DFT results

PET-OMat-S (machine-learned potential) gives In2Pd4SnSbBi2 (Cm) an E$_{f}$ of -0.33 eV per atom.
r²SCAN predicts that Ta4Ti3VFe4 (P2/m) (remark: doubtful) has a Poisson's ratio (Voigt–Reuss–Hill average) of 0.282, a polycrystalline P-wave velocity of 5.149 km/s, a speed of sound (shear waves, polycrystal) of 2.838 km/s and a θ$_{D}$ from elastic constants of 383.4 K.
LDA gives La2PtAl (R3m) a DOS within ~0.2 eV of E$_{F}$ of 0.900 states/eV per atom and a mean Fermi speed of 2.931 10⁵ m/s.
WC gives the (1 0 1) Co$_{2}$BaN$_{2}$ surface (I4/mcm, no. 140) (d$_{slab}$ = 5.0 Å) (remark: doubtful: it includes the strain energy of another functional's geometry) a specific surface energy of 1.26 J/m^2.